Calculated properties

compound	space group	case	functional	remark	result
monoclinic ZrO2	P21/c	Ge on Zr's site next to Nb on Zr's site, charge 0, spin 1/2, about C1 symmetry, nucleus: Zr with 7 O at 2.05 to 2.28 Å, 3.65 Å from the atom with the most spin	DFT-HSE06	not checked against measurements; this charge is never the stable one	e²qQ/h (⁹¹Zr) -20.1 MHz; EFG asymmetry (Vxx − Vyy)/Vzz 0.82
HfO4Zr	Pc	yttrium–vacancy defect pair (Y_{Hf}–V_{O}), polar orthorhombic phase, Hf and Zr in alternate (001) planes, charge 0, spin 1/2, on the O site with 2 Hf and 1 Zr at a mean 2.11 Å, about C1 symmetry, nucleus: Zr with 7 O at 2.04 to 2.28 Å, 3.54 Å from the atom with the most spin	PBEsol on HSE06 geometries	-	e²qQ/h (⁹¹Zr) 22.3 MHz; integrated spin magnetization in the atom's Voronoi volume 0.008 electrons